Simulation summary

With CHGNet 0.3.0 (machine-learned potential), we obtain for perovskite KTO (ε<sub>biax</sub> = -1.2% in the (001) plane) a total energy per atom referenced to zero strain of 5.459 meV per atom and a mean in-plane stress (negative in compression) of -5.630 GPa. With PBEsol, we obtain for CuAu-ordered GaAlAs<sub>2</sub> (P-4m2) (ε<sub>biax</sub> = +1.2% in the (110) plane) a total energy per atom referenced to zero strain of 2.138 meV per atom and a mean in-plane stress (negative in compression) of 1.264 GPa. Calculations on hexagonal molybdenum phosphide (uniaxial [0001] strain of +0.8%) with PET-OMAD-S (machine-learned potential) yield a total energy per atom referenced to zero strain of 0.769 meV per atom and a uniaxial tensile stress (negative in compression) of 2.158 GPa. Calculations on MgZnO2 (P-6m2) (+1% biaxial strain in the (0001) plane) with LDA yield a total energy per atom referenced to zero strain of 1.676 meV per atom and a mean in-plane stress (negative in compression) of 2.485 GPa. With PET-MAD-S 1.6 (machine-learned potential), we obtain for θ-TaN (P-6m2) (+1.5% uniaxial strain along [0001]) a total energy per atom referenced to zero strain of 5.010 meV per atom and a uniaxial tensile stress (negative in compression) of 9.751 GPa. Calculations on zinc-blende ZnS (uniaxial strain ∥ [111]: +1%, transverse dimensions constant) with Stillinger-Weber (force field) yield a total energy per atom referenced to zero strain of 0.638 meV per atom and a uniaxial tensile stress (negative in compression) of 1.057 GPa. With SevenNet-0 (machine-learned potential), we obtain for rock-salt HfN (Fm-3m) (+3% biaxial strain in the (001) plane) a total energy per atom referenced to zero strain of 30.58 meV per atom and a mean in-plane stress (negative in compression) of 13.16 GPa. With MACE-MPA-0+D3(BJ) (machine-learned potential), we obtain for K<sub>3</sub>AuO (potassium auride oxide) (Pm-3m) (ε<sub>biax</sub> = -1% in the (001) plane) a total energy per atom referenced to zero strain of 0.986 meV per atom and a mean in-plane stress (negative in compression) of -0.587 GPa. Calculations on TiMoN<sub>2</sub> (Imm2) (ε<sub>biax</sub> = -2.4% in the (001) plane, all other strains zero) with r2SCAN yield a total energy per atom referenced to zero strain of 34.23 meV per atom and a mean in-plane stress (negative in compression) of -24.12 GPa. Calculations on rock-salt calcium sulphide (ε<sub>biax</sub> = +1.6% in the (111) plane) with PBEsol yield a total energy per atom referenced to zero strain of 3.739 meV per atom and a mean in-plane stress (negative in compression) of 1.781 GPa. With MACE-MPA-0 (machine-learned potential), we obtain for ZnSe (zinc(II) selenide) (uniaxial [111] strain of -2%) a total energy per atom referenced to zero strain of 2.766 meV per atom and a uniaxial tensile stress (negative in compression) of -1.854 GPa. Calculations on gahnite (zinc aluminate) (uniaxial strain ∥ [001]: +2.4%, transverse dimensions constant) with PBEsol yield a total energy per atom referenced to zero strain of 4.314 meV per atom and a uniaxial tensile stress (negative in compression) of 6.679 GPa. Calculations on NaInSe<sub>2</sub> (R-3m) (ε<sub>biax</sub> = -3.6% in the (0001) plane) with SevenNet-l3i5 (machine-learned potential) yield a total energy per atom referenced to zero strain of 19.30 meV per atom and a mean in-plane stress (negative in compression) of -3.639 GPa. Calculations on HfSiC<sub>2</sub> (R3m) (ε<sub>biax</sub> = +1% in the (0001) plane, all other strains zero) with MACE-MPA-0 (machine-learned potential) yield a total energy per atom referenced to zero strain of 2.506 meV per atom and a mean in-plane stress (negative in compression) of 2.875 GPa. Calculations on SiC (silicon carbide) (P3m1) (uniaxial [1-100] strain of -2%) with GFN1-xTB (tight binding) yield a total energy per atom referenced to zero strain of 4.894 meV per atom and a uniaxial tensile stress (negative in compression) of -6.789 GPa. With PET-OMat-S (machine-learned potential), we obtain for CdAs<sub>2</sub> (cadmium diarsenide) (I4<sub>1</sub>22) (ε<sub>biax</sub> = -2.4% in the (001) plane) a total energy per atom referenced to zero strain of 4.263 meV per atom and a mean in-plane stress (negative in compression) of -1.129 GPa.